DFT results

crystal & symmetry & theory & remark & highest zone-center phonon frequency [cm-1] \\
\hline
Ba$_2$Si$_6$Sr & C2/m & MACE-MPA-0 (machine-learned potential) & without LO-TO splitting & 356 \\